Relaxed structures from a DFT study of Ti on Si's site at the 90° Shockley partial in Si (Fd-3m)

They can include metastable forms and reference structures, such as a clean host or a free molecule. Learned potentials proposed many of the starting structures, and made any amorphous part.

The defect in the dipole's cell (Si575Ti, charge -1, net moment 1 μB), relaxed in r2SCAN:
576
Lattice="18.8433 -18.9121 -0.0004 21.0148 18.9121 -0.0003 0 0 15.3992" pbc="T T T"
Si 16.443 -13.003 0.035
Si 23.082 -12.991 0.043
Si 18.66 -12.211 0.033
Si 25.254 -12.155 0.038
Si 11.927 -9.861 0.024
Si 7.477 -6.657 0.047
Si 9.708 -5.789 0.043
Si 30.717 3.349 0.035
Si 30.71 5.772 0.032
Si 32.94 6.648 0.035
Si 26.255 9.061 0.003
Si 28.496 9.856 0.028
Si 15.171 12.166 0.023
Si 21.755 12.212 0.031
Si 17.34 13.008 0.027
Si 23.971 13 0.042
Si 21.004 -16.152 0.091
Si 16.529 -15.365 0.069
Si 9.698 -3.372 0.065
Si 31.776 -2.855 0.101
Si 5.069 -2.747 0.101
Si 37.879 -0.397 0.134
Si 35.579 0.368 0.137
Si 35.328 2.735 0.067
Si 8.646 2.9 0.128
Si 4.337 3.569 0.096
Si 17.237 15.362 0.068
Si 23.872 15.359 0.08
Si 19.413 16.165 0.078
Si 2.483 0.403 0.175
Si 4.74 -0.391 0.251
Si 31.286 -0.568 0.407
Si 9.091 0.622 0.529
Si 11.36 0.63 1.425
Si 29.068 -0.611 1.502
Si 15.743 -0.396 1.7
Si 26.435 -3.586 1.832
Si 13.151 -3.475 1.825
Si 19.902 -3.544 1.84
Si 28.646 -2.895 1.812
Si 15.452 -2.743 1.825
Si 22.137 -2.737 1.839
Si 22.376 -0.384 1.803
Si 18.006 0.392 1.77
Si 24.617 0.416 1.784
Si 18.285 2.74 1.823
Si 11.774 2.913 1.786
Si 20.52 3.549 1.841
Si 13.989 3.599 1.806
Si 14.052 5.939 1.845
Si 15.293 -9.845 1.924
Si 21.946 -9.846 1.92
Si 28.522 -9.793 1.871
Si 17.524 -9.059 1.916
Si 24.142 -9.037 1.913
Si 30.74 -6.779 1.868
Si 17.56 -6.695 1.878
Si 24.166 -6.694 1.878
Si 32.92 -5.975 1.949
Si 13.087 -5.857 1.877
Si 19.792 -5.903 1.875
Si 26.371 -5.923 1.859
Si 24.957 2.76 1.851
Si 27.254 3.509 1.87
Si 20.631 5.908 1.873
Si 27.329 5.881 1.901
Si 16.26 6.701 1.866
Si 22.864 6.701 1.886
Si 9.686 6.803 1.864
Si 16.284 9.043 1.901
Si 22.899 9.064 1.918
Si 11.905 9.816 1.87
Si 18.479 9.855 1.911
Si 25.131 9.851 1.932
Si 18.442 12.21 1.945
Si 17.682 -16.147 1.999
Si 19.881 -15.353 2.005
Si 13.086 -13.027 1.966
Si 19.781 -12.997 1.963
Si 15.313 -12.216 1.956
Si 21.979 -12.2 1.961
Si 10.815 -9.03 1.952
Si 10.829 -6.624 1.956
Si 6.321 -5.886 1.977
Si 32.859 -3.642 2.004
Si 6.248 -3.513 2.013
Si 34.989 -2.756 2.008
Si 8.468 -2.648 2.025
Si 38.989 0.403 2.048
Si 31.947 2.652 2
Si 5.437 2.771 2.032
Si 34.171 3.513 1.99
Si 7.565 3.664 2.04
Si 7.507 5.996 1.969
Si 29.597 6.622 1.95
Si 29.611 9.029 1.953
Si 25.108 12.221 1.963
Si 20.64 13.005 1.958
Si 20.535 15.362 1.995
Si 22.732 16.154 2.009
Si 1.393 -0.399 2.078
Si 34.6 -0.41 2.142
Si 5.808 0.423 2.199
Si 32.31 0.308 2.295
Si 8.087 -0.31 2.387
Si 12.373 -0.304 3.421
Si 28.063 0.309 3.504
Si 25.761 -0.391 3.646
Si 14.667 0.407 3.599
Si 25.431 -2.735 3.75
Si 12.027 -2.647 3.741
Si 19.075 -0.4 3.711
Si 21.324 0.41 3.733
Si 14.995 2.751 3.724
Si 17.22 3.534 3.75
Si 10.771 3.761 3.737
Si 18.64 -9.842 3.846
Si 25.227 -9.821 3.842
Si 14.17 -9.051 3.845
Si 20.854 -9.048 3.84
Si 27.424 -9.044 3.8
Si 14.2 -6.67 3.808
Si 20.889 -6.689 3.804
Si 27.429 -6.724 3.786
Si 29.648 -6.043 3.785
Si 16.455 -5.904 3.799
Si 23.103 -5.884 3.799
Si 29.656 -3.739 3.756
Si 16.556 -3.54 3.757
Si 23.21 -3.527 3.766
Si 18.818 -2.753 3.763
Si 28.399 2.66 3.766
Si 21.603 2.761 3.768
Si 23.863 3.553 3.78
Si 17.326 5.889 3.785
Si 23.968 5.916 3.811
Si 10.779 6.067 3.777
Si 12.997 6.746 3.776
Si 19.539 6.698 3.8
Si 26.221 6.688 3.828
Si 13.002 9.067 3.797
Si 19.573 9.057 3.832
Si 15.202 9.834 3.828
Si 21.788 9.852 3.846
Si 21.001 -16.151 3.938
Si 16.553 -15.351 3.921
Si 16.455 -12.991 3.886
Si 23.081 -12.991 3.892
Si 18.67 -12.203 3.883
Si 25.254 -12.155 3.888
Si 11.931 -9.853 3.876
Si 7.477 -6.656 3.897
Si 9.708 -5.789 3.893
Si 9.697 -3.372 3.915
Si 31.791 -2.887 3.949
Si 5.069 -2.746 3.948
Si 35.357 2.758 3.926
Si 30.733 3.38 3.899
Si 4.335 3.568 3.945
Si 30.718 5.794 3.887
Si 32.951 6.66 3.889
Si 26.254 9.065 3.857
Si 28.497 9.856 3.879
Si 15.174 12.168 3.865
Si 21.756 12.212 3.878
Si 17.347 13.001 3.876
Si 23.971 13.001 3.891
Si 17.251 15.353 3.919
Si 23.873 15.361 3.928
Si 19.426 16.162 3.927
Si 37.957 -0.391 3.994
Si 2.474 0.403 4.012
Si 35.706 0.404 4.027
Si 8.645 2.9 3.978
Si 4.733 -0.39 4.093
Si 31.344 -0.606 4.31
Si 9.088 0.621 4.38
Si 11.357 0.63 5.275
Si 29.111 -0.598 5.359
Si 15.74 -0.396 5.551
Si 22.435 -0.384 5.64
Si 18.001 0.394 5.625
Si 24.707 0.403 5.605
Si 11.773 2.912 5.636
Si 28.523 -9.79 5.722
Si 30.743 -6.774 5.721
Si 17.565 -6.691 5.729
Si 24.174 -6.685 5.728
Si 13.087 -5.856 5.728
Si 19.799 -5.899 5.726
Si 26.38 -5.911 5.709
Si 26.453 -3.571 5.68
Si 13.15 -3.474 5.675
Si 19.912 -3.539 5.692
Si 28.669 -2.881 5.664
Si 15.451 -2.742 5.675
Si 22.151 -2.733 5.691
Si 18.283 2.743 5.675
Si 24.979 2.752 5.693
Si 27.28 3.484 5.7
Si 13.987 3.6 5.657
Si 20.518 3.551 5.694
Si 14.05 5.94 5.698
Si 20.629 5.91 5.724
Si 27.341 5.865 5.742
Si 16.261 6.696 5.712
Si 22.862 6.703 5.738
Si 9.685 6.804 5.714
Si 16.287 9.036 5.743
Si 11.905 9.821 5.722
Si 13.095 -13.019 5.818
Si 19.787 -12.992 5.815
Si 15.321 -12.21 5.808
Si 21.984 -12.195 5.811
Si 15.298 -9.839 5.775
Si 21.951 -9.84 5.77
Si 17.529 -9.054 5.767
Si 10.816 -9.028 5.803
Si 24.147 -9.03 5.763
Si 10.829 -6.623 5.807
Si 32.93 -5.985 5.796
Si 6.319 -5.884 5.826
Si 31.97 2.655 5.848
Si 34.187 3.522 5.845
Si 7.507 5.996 5.819
Si 29.601 6.626 5.805
Si 29.611 9.032 5.804
Si 22.898 9.066 5.769
Si 18.481 9.851 5.76
Si 25.129 9.853 5.784
Si 18.448 12.205 5.795
Si 25.106 12.223 5.814
Si 20.645 13.003 5.807
Si 20.543 15.359 5.846
Si 17.694 -16.141 5.855
Si 19.89 -15.348 5.857
Si 32.88 -3.656 5.854
Si 6.245 -3.511 5.863
Si 35.007 -2.759 5.851
Si 8.466 -2.647 5.875
Si 1.419 -0.397 5.936
Si 39.032 0.412 5.916
Si 5.434 2.771 5.881
Si 7.563 3.664 5.89
Si 22.737 16.154 5.86
Si 34.671 -0.406 5.976
Si 5.798 0.423 6.048
Si 32.41 0.32 6.123
Si 8.08 -0.309 6.236
Si 12.37 -0.304 7.272
Si 28.111 0.329 7.38
Si 14.663 0.406 7.448
Si 25.8 -0.384 7.516
Si 27.428 -9.035 7.65
Si 27.439 -6.713 7.637
Si 29.655 -6.023 7.638
Si 16.456 -5.902 7.648
Si 23.111 -5.878 7.65
Si 29.686 -3.712 7.609
Si 16.557 -3.539 7.606
Si 23.227 -3.521 7.619
Si 18.82 -2.751 7.61
Si 25.456 -2.727 7.606
Si 12.025 -2.647 7.591
Si 19.091 -0.4 7.551
Si 21.351 0.407 7.566
Si 28.413 2.674 7.62
Si 14.994 2.75 7.574
Si 21.612 2.76 7.613
Si 17.217 3.539 7.601
Si 23.874 3.545 7.622
Si 10.77 3.761 7.586
Si 17.323 5.895 7.638
Si 10.778 6.067 7.627
Si 12.995 6.75 7.628
Si 16.458 -12.99 7.739
Si 23.084 -12.988 7.744
Si 18.673 -12.201 7.735
Si 25.256 -12.151 7.739
Si 11.932 -9.853 7.726
Si 18.643 -9.84 7.697
Si 25.232 -9.816 7.693
Si 14.171 -9.05 7.696
Si 20.858 -9.044 7.691
Si 7.475 -6.654 7.746
Si 14.201 -6.669 7.658
Si 20.895 -6.685 7.655
Si 9.707 -5.788 7.743
Si 30.725 5.786 7.736
Si 23.972 5.91 7.656
Si 19.538 6.7 7.651
Si 26.227 6.676 7.67
Si 32.953 6.66 7.741
Si 13 9.073 7.651
Si 19.572 9.058 7.684
Si 26.256 9.058 7.702
Si 15.209 9.817 7.671
Si 21.786 9.853 7.697
Si 28.495 9.86 7.727
Si 15.189 12.142 7.701
Si 21.755 12.213 7.732
Si 17.353 12.997 7.724
Si 23.97 13.002 7.743
Si 21.004 -16.15 7.793
Si 16.555 -15.35 7.775
Si 9.696 -3.371 7.765
Si 31.826 -2.873 7.785
Si 5.068 -2.746 7.801
Si 37.974 -0.391 7.845
Si 35.362 2.753 7.782
Si 8.644 2.901 7.828
Si 30.749 3.369 7.755
Si 4.337 3.571 7.797
Si 17.261 15.348 7.766
Si 23.871 15.362 7.783
Si 19.433 16.161 7.776
Si 2.478 0.404 7.878
Si 35.731 0.4 7.885
Si 4.736 -0.39 7.952
Si 31.462 -0.574 8.117
Si 9.085 0.621 8.229
Si 11.355 0.63 9.125
Si 29.209 -0.554 9.233
Si 15.744 -0.396 9.396
Si 26.483 -3.552 9.54
Si 13.15 -3.475 9.524
Si 19.91 -3.54 9.539
Si 28.708 -2.842 9.523
Si 15.451 -2.742 9.523
Si 22.148 -2.731 9.536
Si 22.431 -0.383 9.49
Si 18.006 0.394 9.464
Si 24.704 0.401 9.458
Si 18.285 2.743 9.522
Si 24.978 2.75 9.544
Si 11.773 2.912 9.485
Si 20.521 3.55 9.538
Si 13.987 3.598 9.506
Si 14.051 5.938 9.545
Si 15.295 -9.844 9.625
Si 21.955 -9.837 9.621
Si 28.523 -9.789 9.571
Si 17.527 -9.056 9.616
Si 24.152 -9.023 9.613
Si 30.743 -6.759 9.575
Si 17.564 -6.692 9.578
Si 24.185 -6.676 9.579
Si 32.946 -6.021 9.627
Si 13.086 -5.856 9.578
Si 19.797 -5.899 9.574
Si 26.394 -5.895 9.56
Si 27.277 3.48 9.552
Si 20.631 5.909 9.572
Si 27.339 5.862 9.592
Si 29.597 6.631 9.645
Si 16.259 6.703 9.567
Si 22.864 6.701 9.583
Si 9.686 6.806 9.564
Si 16.283 9.046 9.603
Si 29.609 9.034 9.649
Si 22.899 9.064 9.617
Si 11.901 9.831 9.577
Si 25.13 9.85 9.63
Si 18.479 9.853 9.613
Si 18.444 12.207 9.65
Si 17.689 -16.145 9.711
Si 19.887 -15.349 9.71
Si 13.091 -13.032 9.669
Si 19.786 -12.992 9.667
Si 15.315 -12.216 9.658
Si 21.985 -12.193 9.662
Si 10.815 -9.028 9.652
Si 10.828 -6.623 9.656
Si 6.319 -5.885 9.677
Si 32.903 -3.712 9.663
Si 6.245 -3.512 9.714
Si 35.011 -2.764 9.694
Si 8.466 -2.647 9.726
Si 31.969 2.6 9.698
Si 5.436 2.772 9.733
Si 34.172 3.504 9.696
Si 7.565 3.665 9.74
Si 7.508 5.998 9.67
Si 25.107 12.221 9.663
Si 20.641 13.005 9.661
Si 20.536 15.361 9.702
Si 22.732 16.155 9.715
Si 1.407 -0.397 9.797
Si 34.674 -0.411 9.815
Si 39.011 0.406 9.786
Si 5.802 0.424 9.903
Si 32.422 0.257 10.048
Si 8.083 -0.31 10.088
Si 12.373 -0.304 11.12
Si 28.042 0.319 11.277
Si 14.667 0.406 11.295
Si 12.026 -2.646 11.44
Si 19.081 -0.4 11.397
Si 25.768 -0.404 11.377
Si 21.333 0.409 11.408
Si 14.996 2.75 11.422
Si 17.219 3.538 11.449
Si 10.772 3.762 11.436
Si 18.638 -9.846 11.546
Si 25.238 -9.808 11.542
Si 14.167 -9.054 11.545
Si 20.853 -9.049 11.54
Si 27.436 -9.024 11.499
Si 14.199 -6.672 11.507
Si 20.89 -6.69 11.503
Si 27.451 -6.696 11.488
Si 29.667 -5.982 11.497
Si 16.453 -5.904 11.497
Si 23.105 -5.883 11.498
Si 29.734 -3.656 11.479
Si 16.555 -3.541 11.454
Si 23.214 -3.527 11.465
Si 18.817 -2.752 11.457
Si 25.441 -2.743 11.456
Si 28.4 2.668 11.477
Si 21.607 2.76 11.461
Si 23.868 3.549 11.469
Si 17.324 5.894 11.487
Si 23.97 5.912 11.505
Si 10.779 6.067 11.476
Si 12.998 6.746 11.475
Si 19.539 6.699 11.5
Si 26.225 6.679 11.518
Si 13.003 9.067 11.495
Si 19.572 9.058 11.535
Si 15.203 9.835 11.534
Si 21.787 9.852 11.546
Si 21.005 -16.149 11.643
Si 16.538 -15.362 11.627
Si 16.449 -13.001 11.589
Si 23.086 -12.985 11.593
Si 18.664 -12.207 11.585
Si 25.259 -12.146 11.588
Si 11.93 -9.858 11.575
Si 7.476 -6.657 11.596
Si 9.707 -5.789 11.593
Si 9.697 -3.372 11.615
Si 31.944 -2.874 11.595
Ti 30.602 -0.784 11.552
Si 35.343 2.731 11.633
Si 30.733 3.384 11.58
Si 4.338 3.573 11.647
Si 30.712 5.793 11.574
Si 32.944 6.654 11.586
Si 26.255 9.059 11.551
Si 28.496 9.856 11.577
Si 15.174 12.168 11.575
Si 21.754 12.212 11.582
Si 17.346 13.002 11.58
Si 23.97 13 11.593
Si 17.241 15.352 11.625
Si 23.871 15.36 11.633
Si 19.418 16.161 11.633
Si 5.067 -2.747 11.652
Si 37.934 -0.395 11.718
Si 2.477 0.404 11.731
Si 8.646 2.9 11.677
Si 4.735 -0.391 11.803
Si 35.665 0.371 11.765
Si 9.09 0.621 12.079
Si 11.36 0.63 12.974
Si 15.743 -0.396 13.246
Si 28.926 -0.489 13.343
Si 22.4 -0.385 13.332
Si 18.004 0.393 13.315
Si 24.656 0.409 13.296
Si 11.775 2.912 13.335
Si 28.523 -9.791 13.42
Si 30.742 -6.774 13.419
Si 17.558 -6.699 13.427
Si 24.171 -6.688 13.428
Si 13.086 -5.857 13.427
Si 19.792 -5.905 13.423
Si 26.378 -5.913 13.411
Si 26.463 -3.577 13.381
Si 13.151 -3.475 13.374
Si 19.903 -3.545 13.387
Si 28.667 -2.824 13.389
Si 15.451 -2.742 13.373
Si 22.139 -2.736 13.385
Si 18.284 2.742 13.372
Si 24.967 2.754 13.391
Si 20.52 3.549 13.388
Si 27.266 3.492 13.401
Si 13.989 3.598 13.355
Si 14.052 5.938 13.395
Si 20.63 5.909 13.421
Si 27.334 5.869 13.441
Si 16.26 6.701 13.417
Si 22.864 6.701 13.433
Si 9.686 6.804 13.412
Si 11.903 9.82 13.415
Si 13.067 -13.058 13.514
Si 19.783 -12.996 13.515
Si 15.296 -12.233 13.506
Si 21.981 -12.198 13.511
Si 15.286 -9.856 13.473
Si 21.949 -9.843 13.469
Si 17.519 -9.065 13.465
Si 10.815 -9.03 13.501
Si 24.145 -9.032 13.463
Si 10.828 -6.624 13.505
Si 32.921 -5.977 13.507
Si 6.32 -5.886 13.526
Si 31.895 2.569 13.518
Si 34.125 3.468 13.537
Si 7.508 5.997 13.518
Si 29.597 6.622 13.498
Si 16.284 9.044 13.453
Si 29.61 9.028 13.503
Si 22.899 9.065 13.467
Si 25.131 9.85 13.48
Si 18.479 9.854 13.464
Si 18.441 12.209 13.501
Si 25.107 12.22 13.512
Si 20.64 13.003 13.511
Si 17.686 -16.148 13.557
Si 19.884 -15.352 13.559
Si 32.865 -3.65 13.572
Si 6.247 -3.513 13.563
Si 34.984 -2.741 13.55
Si 8.468 -2.648 13.575
Si 1.403 -0.399 13.648
Si 34.427 -0.424 13.631
Si 31.987 0.154 13.572
Si 39.006 0.404 13.635
Si 5.437 2.771 13.582
Si 7.566 3.664 13.589
Si 20.533 15.359 13.551
Si 22.73 16.153 13.563
Si 5.806 0.423 13.751
Si 8.086 -0.31 13.937
Si 12.375 -0.304 14.97
Si 14.668 0.406 15.147
Si 19.077 -0.401 15.249
Si 25.64 -0.392 15.245
Si 27.866 0.375 15.199
Si 27.424 -9.045 15.349
Si 27.429 -6.725 15.337
Si 29.646 -6.042 15.333
Si 16.452 -5.906 15.347
Si 23.097 -5.89 15.348
Si 29.658 -3.737 15.311
Si 16.554 -3.542 15.305
Si 23.203 -3.535 15.314
Si 18.816 -2.754 15.308
Si 25.423 -2.747 15.299
Si 12.028 -2.647 15.29
Si 21.329 0.408 15.264
Si 28.361 2.692 15.344
Si 14.996 2.75 15.273
Si 21.605 2.76 15.312
Si 17.22 3.536 15.3
Si 23.866 3.551 15.321
Si 10.772 3.762 15.285
Si 17.325 5.893 15.337
Si 10.779 6.067 15.325
Si 12.997 6.747 15.323
Si 13.001 9.068 15.343
Si 18.634 -9.85 15.395
Si 25.227 -9.821 15.392
Si 14.165 -9.056 15.394
Si 20.849 -9.053 15.389
Si 14.198 -6.674 15.356
Si 20.883 -6.695 15.353
Si 23.969 5.913 15.356
Si 19.539 6.698 15.35
Si 26.223 6.682 15.37
Si 19.572 9.057 15.384
Si 15.201 9.834 15.382
Si 21.787 9.851 15.396
